Simulation summary

interstitial H near the interface of nitrided SiO2 on Si(110), 9.4 Å into the Si from interface 1, bonded to 2 Si at charge +1, bonded to 1 Si at charge -1
functional: HISS
remark: one site in one model; a metastable level in HSE06; the same calculation in HSE06 missed its lab check
defect level (+1/0) above EV of silicon: 1.18 eV

near-interface V_Si in the ZrO2/SiO2/Si(001) gate stack, on the Si side, 7.2 Å from interface 1 (SiO2 on the top (001) face of Si), site with 4 Si nearest neighbors
functional: TASK
remark: one site in one model; the defect moves or rebonds away from this site; not converged with the cell's size; the same calculation in HSE06 missed its lab check
defect level (-1/-2) above EV of silicon: 0.83 eV

interstitial O near the HfO2/Si(001) interface, 0.7 Å into the Si from interface 1, the upper (001) face of Si against HfO2, bonded to 2 Hf + 1 Si at charge 0, bonded to 3 Hf at charge -2
functional: r2SCAN meta-GGA
remark: one site in one model; one charge is only metastable; includes a wider rearrangement of the stack; its rebonding leaves an atom further out short of a bond; the defect moves or rebonds away from this site; not converged with the cell's size; its depth differs with its charge; the same calculation in HSE06 missed its lab check
defect level (0/-1) above EV of silicon: 2.18 eV

Ti_Si–H complex near the Si(001)/Si4O5N2 interface, 3.1 Å from interface 1 on the Si side
functional: HISS
remark: one site in one model; one charge is only metastable; the passivant doesn't stay bonded at the defect; includes a wider rearrangement of the stack; not checked against measurements
defect level (+1/0) above EV of silicon: -0.05 eV

near-interface V_Si in the Hf0.5Zr0.5O2/SiO2/Si(001) gate stack, on the Si side, 1.7 Å from interface 1 (SiO2 on the top (001) face of Si), site with 4 Si nearest neighbors
functional: HISS
remark: one site in one model; the defect moves or rebonds away from this site; includes a wider rearrangement of the stack; the same calculation in HSE06 missed its lab check
defect level (+2/0) above EV of silicon: 0.09 eV

O vacancy near the interface of HfO2/SiO2 on Si(001) (model 2), 0.3 Å from the second SiO2/HfO2 interface, numbered 3, into amorphous HfO2, 3 Hf bonded
functional: HISS
remark: one site in one model; a metastable level in HSE06; the same calculation in HSE06 missed its lab check
defect level (+1/0) above EV of silicon: 0.85 eV

a Si vacancy near the interface of Si3N4 on Si(111), 4.6 Å into the Si from interface 1, at a site bonded to 4 Si
functional: TASK
remark: one site in one model; one charge is only metastable; a nearby site is lower; a lower state of another sort isn't counted; the same calculation in HSE06 missed its lab check
defect level (+2/+1) above EV of silicon: -0.65 eV
defect level (+1/0) above EV of silicon: -0.30 eV

interstitial H near the Si2N2O/Si(001) interface, 1.0 Å into Si from interface 1, 1 Si bonds at q = +1, 1 Si bonds at q = -1
functional: r2SCAN meta-GGA
remark: one site in one model; a metastable level in HSE06; its depth differs with its charge; the same calculation in HSE06 missed its lab check
defect level (0/-1) above EV of silicon: 0.61 eV